Within HSE06, the (Mg_Si–Mg_Si) defect complex in alpha-quartz SiO2 (P3_221, No. 154) (remark: Mg_Si–Mg_Si(-3) may not be converged; Mg_Si–Mg_Si can rearrange into a lower defect) is found to have an E(2-/3-) - E_VBM of 4.79 eV and an E_CBM - E(2-/3-) of 2.99 eV.
A Se_i center in Mg2CdSe3 (magnesium cadmium selenide) (Cc, No. 9) was studied in r2SCAN+rVV10 with HSE06 band edges, where its E(2+/1+) - E_VBM equals 0.62 eV, its E_CBM - E(2+/1+) equals 2.26 eV, its E(1+/0) - E_VBM equals 0.64 eV, its E_CBM - E(1+/0) equals 2.25 eV, its E(0/1-) - E_VBM equals 2.74 eV and its E_CBM - E(0/1-) equals 0.15 eV.
Within r2SCAN with HSE06 band edges, Cl on O's site in pseudowollastonite-type BaGeO3 (C2/c) (site 8f at 0.22 0.41 0.39) is found to have an E(1+/1-) - E_VBM of 3.18 eV and an E_CBM - E(1+/1-) of 2.24 eV.
Within DD-RSH-CAM, a Ni_In center in delafossite AgInO2 (R-3m, No. 166) is found to have an E(0/1-) - E_VBM of 0.51 eV and an E_CBM - E(0/1-) of 1.85 eV.
The (Ga_Sn–Sb_Sn) defect complex in rutile SnO2 was studied in HSE06, where its E(2+/1+) - E_VBM equals 0.02 eV, its E_CBM - E(2+/1+) equals 2.82 eV, its E(1+/0) - E_VBM equals 0.37 eV and its E_CBM - E(1+/0) equals 2.47 eV.
The (S_O–Y_Hf) defect complex in m-HfO2 was studied in PBE0 (remark: S_O–Y_Hf(+7) may not be converged; the host may rearrange around S_O–Y_Hf(+5); S_O–Y_Hf(+5) may not be converged; a level of S_O–Y_Hf may be missing), where its E(7+/5+) - E_VBM equals 0.80 eV.
Within r2SCAN with HSE06 band edges, a V_O center in BaCaGa4O8 (barium calcium gallium oxide) (Imm2, No. 44) (crystallographic site 4d, (x, y, z) = (0, 0.33, 0.08)) (remark: further charges may be stable) is found to have an E(2+/0) - E_VBM of 2.59 eV and an E_CBM - E(2+/0) of 2.34 eV.
Within r2SCAN+rVV10 with HSE06 band edges, a V_Zn center in ZnIn2Se2S2 (P1, No. 1) (remark: further charges may be stable) is found to have an E(2+/0) - E_VBM of 0.14 eV, an E_CBM - E(2+/0) of 2.04 eV, an E(1-/2-) - E_VBM of 1.30 eV and an E_CBM - E(1-/2-) of 0.88 eV.